Calculated properties

ωB97M-V//ωB97X-D3(BJ) predicts that the gas-phase dissociative electron attachment e⁻ + nOctSH → CH2CH2CH2CH2CH2CH2SH + C2H5⁻ (parent molecule: 1-octanethiol) (remark: not checked against measurements) has a thermochemical threshold energy at 0 K of 3.98 eV. scalar-relativistic r2SCAN predicts that an isolated pair of neutral Sr and Sb atoms (lowest electronic state found, spin-unrestricted) has an expectation value of S² (0.7 Å apart) of 0.75, an expectation value of S² (0.8 Å apart) of 0.75, an expectation value of S² (0.9 Å apart) of 0.75, an expectation value of S² (1 Å apart) of 0.75, an expectation value of S² (1.1 Å apart) of 0.75 and an expectation value of S² (1.2 Å apart) of 0.75.